DFT results

When the neutral zinc vacancy in rhombohedral Hg₃ZnSe₂Te₂ (R3m) (32-atom supercell, referenced to the pure elements) is calculated with r2SCAN, the formation energy is 1.84 eV.
When neutral interstitial hydrogen in tetragonal RbNaTa₂O₆ (P4/mmm) (30-atom supercell, referenced to the pure elements) is calculated with BLYP (remark: doubtful: it includes the strain energy of another functional's geometry), the formation energy is 1.27 eV.
When neutral antisite sulfur on the tin sublattice (next to 3 S and 3 Se) in trigonal SnGeSSe₃ (P3m1) (36-atom supercell, referenced to the pure elements) is calculated with LDA (remark: doubtful: it includes the strain energy of another functional's geometry), the formation energy is 1.81 eV.
When neutral interstitial oxygen in orthorhombic Cd₃ZnS₄ (Amm2) (32-atom supercell, referenced to the pure elements) is calculated with r²SCAN+D3(BJ), the formation energy is -0.21 eV.